| Compound | Space group | Method | Remark | Average high-frequency dielectric constant | Zero-frequency electronic refractive index (directional average) |
|---|---|---|---|---|---|
| Zn₄Li₄As₃P | No. 215 | GGA-PBEsol | doubtful | 11.96 | 3.459 |
| MgNa₄Te₂Cl₂ | No. 139 | DFT-LDA | doubtful | 4.791 | 2.189 |
| SnPtS4 | P2/m | PBE+D3(BJ) | doubtful | 12.34 | 3.512 |
| Al₂Ga₂P₃Cl₃ | No. 5 | GGA-PBEsol | doubtful | 8.914 | 2.986 |